Computed values

We ran r²SCAN on a (1 0 0)-oriented NbRuNiAl surface in I-4m2 (4.0 Å thick film) and found that its average nearest-neighbor distance ⟨dNN⟩ is 2.417 angstrom, its slab thickness d between the centres of the outermost atoms is 2.162 angstrom and its shortest nearest-neighbor distance is 2.334 angstrom.